Within PBEsol, Ta₂Co₂Al (P4/mbm, No. 127) is found to have a density of states within about 0.4 eV of the Fermi energy of 0.605 states/eV per atom.
Within HSE06, Pb substituting for Ga (4-fold site) in BaGa₄ (I4/mmm, No. 139) (1 of 20 replaced) is found to have a density of states within about 0.4 eV of the Fermi energy of 0.214 states/eV per atom.
Within PBEsol, TiZnGa (P6₃/mmc, No. 194) is found to have a density of states within about 0.4 eV of the Fermi energy of 0.472 states/eV per atom.
Within optB88-vdW, SnPt₃SSe₇ (P3m1, No. 156) is found to have a density of states within about 0.4 eV of the Fermi energy of 0.160 states/eV per atom.
Within r²SCAN+rVV10, NbMo₃S₂Se₆ (Cm, No. 8) is found to have a density of states within about 0.4 eV of the Fermi energy of 0.276 states/eV per atom.
Within HSE06, Zr₃PdNi₃P₄ (Pm, No. 6) is found to have a density of states within about 0.4 eV of the Fermi energy of 0.180 states/eV per atom.
Within optB88-vdW, L12 TaRh3 (Pm-3m) is found to have a density of states within about 0.4 eV of the Fermi energy of 0.602 states/eV per atom.
Ga₁₃N₂ (R3̄m, No. 166) was studied in r²SCAN+SOC, where its density of states within about 0.4 eV of the Fermi energy equals 0.175 states/eV per atom.
The neutral C vacancy (next to 2 Hf and 4 Ti) in ordered Hf₀.₂Ti₀.₈C (C2/m, No. 12) (30 atoms per supercell) was studied in HSE06, where its density of states within about 0.4 eV of the Fermi energy equals 0.138 states/eV per atom.
A neutral O interstitial in ZnV₂O₄ (P3m1, No. 156) (42 atoms per supercell) was studied in r²SCAN, where its density of states within about 0.4 eV of the Fermi energy equals 0.283 states/eV per atom, its spin polarization near EF equals 94.26 %, its net spin magnetisation per cell equals 22 μ_B and its maximum local spin moment equals 1.676 μ_B.
As substituting for Si in NbSiSe (P4/nmm, No. 129) (1 of 8 replaced) was studied in rev-vdW-DF2, where its density of states within about 0.4 eV of the Fermi energy equals 0.420 states/eV per atom.
Within LDA, a neutral Ti vacancy in a sheet of Ti2CF2 (45-atom cell) is found to have a density of states within about 0.4 eV of the Fermi energy of 0.318 states/eV per atom.
Within PBEsol, ScAuGa (P6̄2m, No. 189) is found to have a density of states within about 0.4 eV of the Fermi energy of 0.345 states/eV per atom, a Hill shear modulus of 61.97 GPa, a Young's modulus (Voigt–Reuss–Hill average) of 158.0 GPa, an elastic stiffness constant C11 of 208.9 GPa, an elastic stiffness constant C12 of 75.98 GPa and an elastic stiffness constant C13 of 88.31 GPa.
Within LDA, ordered Ta₀.₅Nb₀.₅FeB (Amm2, No. 38) is found to have a density of states within about 0.4 eV of the Fermi energy of 0.443 states/eV per atom, a spin polarization near EF of -12.49 % and a maximum local spin moment of 2.132 μ_B.
Within AM05, Co substituting for Ir in ZrTaIr₂ (P4/mmm, No. 123) (1 of 16 replaced) is found to have a density of states within about 0.4 eV of the Fermi energy of 0.746 states/eV per atom.
SnGe₂Si₂C (Cm, No. 8) was studied in PBEsol, where its density of states within about 0.4 eV of the Fermi energy equals 0.211 states/eV per atom.
Re substituting for Nb in A15 Nb₃Te (1 of 24 replaced) was studied in r²SCAN+D3(BJ)-ATM, where its density of states within about 0.4 eV of the Fermi energy equals 0.511 states/eV per atom.
Neutral Hf on the Ti site in Hf₃Ti₃Ge₂Si (P31m, No. 157) (27 atoms per supercell) was studied in LDA, where its density of states within about 0.4 eV of the Fermi energy equals 0.672 states/eV per atom.
Ta substituting for Ti in TiZn (P4/mmm, No. 123) (1 of 16 replaced) was studied in rVV10, where its density of states within about 0.4 eV of the Fermi energy equals 0.988 states/eV per atom.
Pt₉In₂Bi (P4/mmm, No. 123) was studied in r²SCAN+SOC, where its density of states within about 0.4 eV of the Fermi energy equals 0.455 states/eV per atom.
C substituting for N in ScZrN₂ (R3̄m, No. 166) (1 of 14 replaced) was studied in vdW-DF3-opt1, where its density of states within about 0.4 eV of the Fermi energy equals 0.228 states/eV per atom.
Within mBEEF, In substituting for Al in MoCo₃Al₂ (P4/mmm, No. 123) (x_In = 12.5%) is found to have a density of states within about 0.4 eV of the Fermi energy of 0.542 states/eV per atom.
The neutral Fe vacancy (site 1 of 5) in Fe₁₄AlSi (P4/mmm, No. 123) (32 atoms per supercell) was studied in PBEsol, where its density of states within about 0.4 eV of the Fermi energy equals 0.928 states/eV per atom, its spin polarization near EF equals -0.27 %, its net spin magnetisation per cell equals 56.05 μ_B and its maximum local spin moment equals 2.384 μ_B.
Y₃LuCu₄C₄ (I4̄2m, No. 121) was studied in r²SCAN, where its density of states within about 0.4 eV of the Fermi energy equals 0.299 states/eV per atom and its ΔE_mix vs. P42/mmc YCuC and P42/mmc LuCuC equals 1.410 meV atom⁻¹.